ωB97M-V/SMD//B3LYP-D4 with no outer waters gives [Hg(C₂H₈N₂)(OH)(H₂O)]+ in aqueous media (distorted seesaw, singlet, ligand bound by 2 amine N; ligand, in any protonation state: ethylenediamine) an intrinsic atomic orbital partial charge on mercury of 1.34 e, an intrinsic atomic orbital charge on the ethylenediamine ligand of 0.32 e, an intrinsic atomic orbital (IAO) charge of the aqua ligand of 0.02 e, a hydroxo ligand charge q(OH) from IAO population analysis of -0.67 e and a max q_IAO(H) of 0.419 e.